DFT results

Si(001)-2×1 with all other surface sites capped by H, band of the Si-Si stretch of SiH3 bonded to Si (mixed with the motion of the slab's own bonds; 2 modes per cell) at the reacting site after the step Si2H6(g) → SiH3* + SiH3* (at the two atoms of one dimer (bare Si and bare Si)), simulation cell of 2.4 nm² by rev-vdW-DF2 (remark: not checked against measurements; the product may have lower forms) -> infrared intensity per cell for polarization perpendicular to the surface 0.0 km/mol
amorphous SiO₂ surface model (OH coverage = 4.1 nm⁻²), band of the bend of OH bonded to Si (mixed with the Si-O stretch of OH bonded to Si; O-C stretch of CH3 bonded to O; 2 modes per cell) at the reacting site after the step O-H* + Si(nPr)(OMe)3 → O-Si(nPr)(OMe)2* + MeOH, simulation cell of 1.5 nm² by PBEsol (remark: not checked against measurements; one small patch, and a learned potential made the glass; another conformer than in r2SCAN+rVV10; the product may have lower forms) -> infrared intensity per cell for polarization perpendicular to the surface 37 km/mol